When B on Si's site in β-Si3N4 [P63/m] (charge 0, spin 1/2, about Cs symmetry, nucleus: N with 3 Si at 1.74 to 1.75 Å, 2.81 Å from the atom with the most spin, mean of 2 alike) is calculated with DD-PBE0 on HSE06 geometries, the isotropic hyperfine parameter A_iso of ¹⁴N is 5.70 MHz, the b(¹⁴N) in A∥ = a + 2b is 4.84 MHz, the e²Qq/h (¹⁴N) is -1.53 MHz and the spin-up minus spin-down electron count in the atom's Voronoi cell is 0.083 electrons.
We ran HSE06 on C_Al in 2H-AlN (charge +2, spin 1/2, about Cs symmetry, nucleus: N with 4 Al at 1.87 to 1.91 Å, 2.89 Å from the atom with the most spin, mean of 2 alike) and found that its isotropic hyperfine parameter A_iso of ¹⁴N is 3.58 MHz, its b(¹⁴N) in A∥ = a + 2b is 2.25 MHz, its e²Qq/h (¹⁴N) is 0.06 MHz, its spin-up minus spin-down electron count in the atom's Voronoi cell is 0.038 electrons, its Ns↑ − Ns↓ in the atom's PAW sphere is 0.002 electrons and its p-projected spin magnetization within the atom's PAW sphere is 0.028 electrons.
When a C_Al-N_O pair in sapphire (Al₂O₃) (charge -1, spin 1/2, about C1 symmetry, nucleus: N with 1 C at 1.38 Å and 3 Al at 1.90 to 2.01 Å, part of the defect, 1.38 Å from the atom with the most spin) is calculated with HSE06 (remark: this charge is never the stable one), the isotropic hyperfine parameter A_iso of ¹⁴N is -0.46 MHz, the b(¹⁴N) in A∥ = a + 2b is 5.79 MHz, the e²Qq/h (¹⁴N) is 3.32 MHz, the asymmetry of the EFG tensor is 0.24, the spin-up minus spin-down electron count in the atom's Voronoi cell is 0.095 electrons and the Ns↑ − Ns↓ in the atom's PAW sphere is 0.001 electrons.
When Feᵢ in wurtzite GaN (charge +3, spin 5/2, about C3v symmetry, nucleus: N with 4 Ga at 1.96 to 2.02 Å, 2.53 Å from the atom with the most spin, mean of 3 alike) is calculated with DD-PBE0 on HSE06 geometries, the isotropic hyperfine parameter A_iso of ¹⁴N is 2.69 MHz, the b(¹⁴N) in A∥ = a + 2b is 1.06 MHz, the e²Qq/h (¹⁴N) is -0.82 MHz and the spin-up minus spin-down electron count in the atom's Voronoi cell is 0.078 electrons.
We ran r2SCAN on HSE06 geometries on N on O's site next to Sn on Ga's site in InGaZnO4 [P2/m] (Ga and Zn ordered in rows, charge +1, spin 1/2, on the O site with 2 Ga and 2 Zn at a mean 2.03 Å, about C1 symmetry, nucleus: N with 1 Ga at 1.92 Å, 1 Zn at 1.98 Å and 1 Sn at 2.03 Å, part of the defect and with the most spin) (remark: in a test radical the isotropic part was over 25% off the all-electron value) and found that its isotropic hyperfine parameter A_iso of ¹⁴N is 55.7 MHz and its b(¹⁴N) in A∥ = a + 2b is 37.6 MHz.
We ran PBEsol on HSE06 geometries on a N_O-N_O pair in monoclinic HfO₂ (charge +2, spin 1, on the O site with 3 Hf at a mean 2.08 Å and the O site with 3 Hf at a mean 2.08 Å, about C1 symmetry, nucleus: N with 1 N at 1.27 Å and 2 Hf at 2.22 to 2.26 Å, part of the defect and with the most spin) and found that its isotropic hyperfine parameter A_iso of ¹⁴N is 8.22 MHz, its b(¹⁴N) in A∥ = a + 2b is -10.3 MHz and its spin-up minus spin-down electron count in the atom's Voronoi cell is 0.799 electrons.
We ran PBEsol on HSE06 geometries on O on N's site in Si2N2O [Cmc21] (charge -2, spin 1/2, about C1 symmetry, nucleus: N with 3 Si at 1.71 to 1.82 Å, 1.82 Å from the atom with the most spin) (remark: this charge is never the stable one) and found that its isotropic hyperfine parameter A_iso of ¹⁴N is 36.0 MHz, its b(¹⁴N) in A∥ = a + 2b is 1.80 MHz, its e²Qq/h (¹⁴N) is -1.94 MHz and its spin-up minus spin-down electron count in the atom's Voronoi cell is 0.049 electrons.
When a N_O-Va_O pair in zircon-type HfSiO₄ (charge 0, spin 1/2, about Cs symmetry, nucleus: N with 1 Si at 1.63 Å and 2 Hf at 2.11 Å, part of the defect, 1.63 Å from the atom with the most spin) is calculated with PBEsol on HSE06 geometries (remark: this charge is never the stable one), the isotropic hyperfine parameter A_iso of ¹⁴N is 14.2 MHz, the b(¹⁴N) in A∥ = a + 2b is 6.33 MHz, the e²Qq/h (¹⁴N) is 1.10 MHz and the spin-up minus spin-down electron count in the atom's Voronoi cell is 0.115 electrons.
When interstitial N in BN [F-43m] (charge +1, spin 1, about D2d symmetry, nucleus: N with 1 N at 1.24 Å and 2 B at 1.49 Å, part of the defect and with the most spin, mean of 2 alike) is calculated with DD-PBE0 on HSE06 geometries, the isotropic hyperfine parameter A_iso of ¹⁴N is 12.3 MHz, the b(¹⁴N) in A∥ = a + 2b is 18.6 MHz, the e²Qq/h (¹⁴N) is -1.51 MHz and the spin-up minus spin-down electron count in the atom's Voronoi cell is 0.733 electrons.